DFT results

1. PbSi2 (P3m1), (11-20) surface, 6.3 Å film: PET-OMat-S (machine-learned potential) surface energy per unit area 0.52 J/m²
2. trigonal Te, (0001) surface, 4.0 Å thick: r2SCAN+rVV10 (remark: doubtful: it includes the strain energy of another functional's geometry) surface energy per unit area 0.65 J/m²
3. InGaNSb (P3m1), (11-20) surface, 7.8 Å film: DFT-PBEsol surface energy per unit area 0.22 J/m²
4. cubic BAs, (110) surface, 5.1 Å thick: LAK (remark: doubtful: it includes the strain energy of another functional's geometry) surface energy per unit area 1.63 J/m²
5. ZrYbSi<sub>2</sub> (Amm2), (010) surface, 4.1 Å thick: MACE-MPA-0 (machine-learned potential) surface energy per unit area 1.42 J/m²
6. L21 SnCo<sub>2</sub>Ti, (110) surface, 4.2 Å thick: DFT-PBE (remark: doubtful: it includes the strain energy of another functional's geometry) surface energy per unit area 1.61 J/m²
7. B20 RhGe (P2<sub>1</sub>3), (001) surface, 4.9 Å thick: MACE-MPA-0 (machine-learned potential) surface energy per unit area 1.04 J/m²
8. Al<sub>2</sub>NP (R-3m), (11-20) surface, 7.8 Å thick: PET-OMat-S (machine-learned potential) surface energy per unit area 0.84 J/m²
9. B<sub>3</sub>N<sub>2</sub>As (Imm2), (100) surface, 5.7 Å thick: DFT-PBE surface energy per unit area -0.76 J/m²
10. NbTiZrN<sub>3</sub> (Imm2), (010) surface, 8.8 Å thick: PET-MAD-S 1.6 (machine-learned potential) surface energy per unit area 1.15 J/m²
11. α-Rh<sub>2</sub>O<sub>3</sub>, (0001) surface, 4.6 Å thick: DFT-PBEsol surface energy per unit area 1.33 J/m²
12. TiZrO<sub>4</sub> (P2/c), (001) surface, 10.3 Å thick: DFT-PBE surface energy per unit area 0.95 J/m²